trigonal LiGeBiSe₃ in P3m1, No. 156 was studied in DFT (PBEsol), where its formation energy equals -0.55 eV/atom. Experiment gives As2Te3 (monoclinic, C2/m) a formation enthalpy of -37.7 kJ/mol (298.15 K). monoclinic As₂Te₃ in C2/m, No. 12 was studied in vdW-DF2 (remark: doubtful: a label or description may not fit the structure that was computed), where its formation energy equals 0.04 eV/atom. cubic ScNi₄Zn in F4̄3m, No. 216 was studied in RPA@r2SCAN (remark: doubtful: it includes the strain energy of another functional's geometry), where its formation energy equals -0.39 eV/atom. Within DFT-LDA, tetragonal PbTe₃ in P4/nmm, No. 129 (remark: doubtful: it includes the strain energy of another functional's geometry) is found to have a formation energy of -0.10 eV/atom. Within DFT-LDA, MgIn2Se4 in I-4 (remark: doubtful: it includes the strain energy of another functional's geometry) is found to have a formation energy of -0.74 eV/atom. hexagonal ZrCu₂Ga in P6₃/mmc, No. 194 was studied in r2SCAN meta-GGA, where its formation energy equals -0.37 eV/atom. Within SCAN, tetragonal Ca₃HfGeO₇ in I4mm, No. 107 (remark: doubtful: it includes the strain energy of another functional's geometry) is found to have a formation energy of -3.08 eV/atom. Within vdW-DF3-opt1, rhombohedral Sn₃Te₄ in R3̄m, No. 166 (remark: doubtful: it includes the strain energy of another functional's geometry) is found to have a formation energy of -0.18 eV/atom. Within HSE06 hybrid DFT, Hg2Be3Se5 in R3m (remark: doubtful: it includes the strain energy of another functional's geometry) is found to have a formation energy of -0.55 eV/atom. Hg3STe2 in Imm2 was studied in DFT (PBEsol), where its formation energy equals -0.14 eV/atom. Within rMS-RPBEl, monoclinic Hf₄ZrSSe₉ in Cm, No. 8 (remark: doubtful: it includes the strain energy of another functional's geometry) is found to have a formation energy of -1.31 eV/atom. cubic Cr₃Co in Pm3̄n, No. 223 was studied in RPA@PBEsol (remark: doubtful: it includes the strain energy of another functional's geometry), where its formation energy equals 0.07 eV/atom.